Calculated properties

Task: estimate the r2SCAN meta-GGA result for B bound to the Si vacancy in VSi2 in P6_222 (5 Si and 5 V around the boron atom).
Answer: B LVM energy (lowest of 3 modes, fixed host) 35 meV, second-lowest of the three local vibrational mode energies of B (host atoms fixed) 36 meV and highest B vibrational frequency ħω in the rigid-lattice approximation 44 meV

Q: What does r2SCAN meta-GGA give for B bound to the Au vacancy in AuAl2 in Fm-3m (B coordinated by 8 Al)?
A: The B LVM energy (lowest of 3 modes, fixed host) is 41 meV, the second-lowest of the three local vibrational mode energies of B (host atoms fixed) is 41 meV and the highest B vibrational frequency ħω in the rigid-lattice approximation is 41 meV.